First-principles data

* amorphous In-Ga-Zn oxide (In:Ga:Zn = 2:1:2), O atom (bonded to 3 In and 1 Ga; 3.33 Å from the defect) at an O vacancy (charge 0; the missing O was bonded to 3 In and 1 Zn; nearest metals In at 1.7 Å, Zn at 1.8 Å, In at 2.1 Å, In at 2.6 Å and Zn at 3.5 Å): DFT (r2SCAN) (remark: such values missed their lab check; a learned potential made the glass) ¹⁷O quadrupole coupling constant (C_Q) -4.52 MHz, EFG asymmetry parameter η 0.56
* amorphous InGaZnO4 (cooled at 3 K/ps), O atom (bonded to 2 Ga and 1 Zn; 3.95 Å from the defect) at an O vacancy (charge 0; the missing O was bonded to 2 In and 2 Zn; nearest metals In at 1.9 Å, In at 1.9 Å, Zn at 2.2 Å, Zn at 2.3 Å and Ga at 3.4 Å): LAK on r2SCAN geometries (remark: such values missed their lab check; a learned potential made the glass) ¹⁷O quadrupole coupling constant (C_Q) 4.57 MHz
* a-InGaO (In:Ga = 1:2), O atom (bonded to 3 In and 1 Ga; 3.12 Å from the defect) at an O vacancy (charge +2; the missing O was bonded to 2 In and 1 Ga; nearest metals In at 1.6 Å, Ga at 2.6 Å, In at 2.6 Å, Ga at 3.1 Å and Ga at 3.6 Å): LAK on r2SCAN geometries (remark: such values missed their lab check; a learned potential made the glass; includes a lasting rearrangement of the glass) ¹⁷O quadrupole coupling constant (C_Q) -2.58 MHz
* In-Ga-Zn oxide (amorphous, 1:2:1 metal atomic ratio), O atom (bonded to 1 In and 3 Zn; 3.27 Å from the defect) at an O vacancy holding two H (charge +2; as one H on metal and a hydroxyl; the missing O was bonded to 2 In, 1 Ga and 1 Zn; nearest metals Zn at 2.0 Å, In at 2.2 Å, In at 2.3 Å, Ga at 2.5 Å and In at 3.4 Å): LAK on r2SCAN geometries (remark: such values missed their lab check; a learned potential made the glass) ¹⁷O quadrupole coupling constant (C_Q) -2.18 MHz
* a-InZnO (In:Zn = 2:1), O atom (bonded to 3 In and 1 Zn; 2.74 Å from the defect) at an O vacancy holding two H (charge 0; as two H on metals; the missing O was bonded to 3 In and 1 Zn; nearest metals In at 2.0 Å, In at 2.1 Å, In at 2.4 Å, Zn at 2.7 Å and In at 3.3 Å): DFT (r2SCAN) (remark: such values missed their lab check; a learned potential made the glass) ¹⁷O quadrupole coupling constant (C_Q) 2.06 MHz, EFG asymmetry parameter η 0.27
* amorphous Ga-Zn oxide (Ga:Zn = 2:1), O atom (bonded to 2 Ga and 1 Zn; 1.91 Å from the defect) at interstitial H (charge +1; as a hydroxyl; nearest metals Zn at 2.4 Å, Ga at 2.4 Å, Ga at 2.6 Å, Zn at 2.6 Å and Ga at 2.8 Å): DFT (r2SCAN) (remark: such values missed their lab check; a learned potential made the glass; includes a lasting rearrangement of the glass) ¹⁷O quadrupole coupling constant (C_Q) 5.23 MHz, EFG asymmetry parameter η 0.24
* In-Ga-Zn oxide (amorphous, 1:1:4 metal atomic ratio), O atom (bonded to 2 In and 2 Zn; 3.22 Å from the defect) at an O vacancy with one H 3.4 Å away (charge -1; as H on metal; the missing O was bonded to 1 Ga and 2 Zn; the metals nearest to the vacant site are Zn at 1.6 Å, Zn at 1.7 Å, Zn at 2.1 Å, Zn at 2.2 Å and Zn at 3.3 Å): HSE06 on r2SCAN geometries (remark: such values missed their lab check; a learned potential made the glass; it may ionize in a larger cell; metals trap two of the electrons, and in HSE06 such forms are almost never as stable as charge +1; includes a lasting rearrangement of the glass) ¹⁷O quadrupole coupling constant (C_Q) -3.34 MHz
* a-InZnO (In:Zn = 1:5), O atom (bonded to 2 In and 2 Zn; 3.25 Å from the defect) at an O vacancy with one H 2.2 Å away (charge -1; as H on metal; the missing O was bonded to 4 Zn; the metals nearest to the vacant site are Zn at 1.6 Å, Zn at 1.6 Å, Zn at 1.9 Å, Zn at 2.3 Å and Zn at 3.4 Å): HSE06 on r2SCAN geometries (remark: such values missed their lab check; a learned potential made the glass; it may ionize in a larger cell; metals trap two of the electrons, and in HSE06 such forms are almost never as stable as charge +1) ¹⁷O quadrupole coupling constant (C_Q) 2.96 MHz
* In-Ga-Zn oxide (amorphous, 2:1:3 metal atomic ratio), O atom (bonded to 2 In and 1 Zn; 3.24 Å from the defect) at an O vacancy holding one H (charge -1; as H on metal; the missing O was bonded to 3 In; nearest metals In at 2.1 Å, In at 2.6 Å, In at 2.6 Å, Ga at 2.6 Å and Ga at 3.1 Å): HSE06 on r2SCAN geometries (remark: such values missed their lab check; a learned potential made the glass; the structure isn't a minimum in HSE06; it may ionize in a larger cell; metals trap two of the electrons, and in HSE06 such forms are almost never as stable as charge +1) ¹⁷O quadrupole coupling constant (C_Q) 4.52 MHz
* amorphous Ga-Zn oxide (Ga:Zn = 5:1), O atom (bonded to 2 Ga and 1 Zn; 2.94 Å from the defect) at an O vacancy holding one H (charge -1; as H on metal; the missing O was bonded to 3 Ga; nearest metals Ga at 1.8 Å, Ga at 1.8 Å, Ga at 1.9 Å, Zn at 3.6 Å and Ga at 3.6 Å): LAK on r2SCAN geometries (remark: such values missed their lab check; a learned potential made the glass; metals trap two of the electrons) ¹⁷O quadrupole coupling constant (C_Q) 5.20 MHz
* a-InGaO (In:Ga = 1:1), O atom (bonded to 1 In and 2 Ga; 3.11 Å from the defect) at an O vacancy (charge +2; the missing O was bonded to 1 In and 2 Ga; nearest metals Ga at 2.2 Å, Ga at 2.3 Å, In at 2.5 Å, Ga at 2.8 Å and Ga at 3.6 Å): HSE06 on r2SCAN geometries (remark: such values missed their lab check; a learned potential made the glass) ¹⁷O quadrupole coupling constant (C_Q) 4.34 MHz
* a-InZnO (In:Zn = 5:1), O atom (bonded to 4 In at 2.08 to 2.25 Å), defect-free, quenched sample 4: LAK on r2SCAN geometries (remark: such values missed their lab check; a learned potential made the glass) ¹⁷O quadrupole coupling constant (C_Q) 2.16 MHz